Calculated properties

CdTl$_{2}$RbCl$_{5}$ (Immm, orthorhombic); r2SCAN+rVV10; electron mass (along c): 0.28 m_e; electron mass (along b): 0.43 m_e; electron mass (along a): 0.54 m_e
AlZnNi$_{4}$Zr$_{2}$ (P$\bar{3}$m1, trigonal); r2SCAN; electrons per atom (filled shells, Zr 4d): 3.2; band centre from the Fermi level (filled shells, Zr 4d): -2.46 eV; electrons per atom (filled shells, Ni 3d): 8.9; band centre from the Fermi level (filled shells, Ni 3d): -2.10 eV; electrons per atom (filled shells, Zn 3d): 9.9; band centre from the Fermi level (filled shells, Zn 3d): -7.30 eV
LiTiBr4 (P2/m); r2SCAN+U+rVV10; energy above hull: 0.0 meV/atom; density: 4.04 g/cm³
Ce$_{5}$Na$_{3}$Cl$_{18}$ (P$\bar{6}$, hexagonal); r2SCAN+U; energy of formation: -2.57 eV/atom
Mg2NiZn2 (Ibam); r2SCAN; unscreened plasma energy of free electrons: 4.83 eV; least unscreened plasma energy over polarisations: 3.97 eV; lowest plasmon: 11.88 eV; plasmonic quality −ε1/ε2 at 633 nm: 0.79; sunlight absorbed by an opaque piece: 26 %; daylight through a 10 nm film: 20 %
Al$_{2}$Cu$_{4}$Sr (I4/mcm, tetragonal); r2SCAN; volume: 16.3 Å³/atom
Au$_{3}$Y$_{7}$ (P6$_{3}$mc, hexagonal); r2SCAN; net spin moment (with spin-orbit coupling): 2.29 μB per formula unit
Rh$_{2}$RuLaB (P4/mmm, tetragonal); r2SCAN; colour CIELAB (L*): 76; colour CIELAB (a*): -2; colour CIELAB (b*): -4; colour CIELAB (C*): 5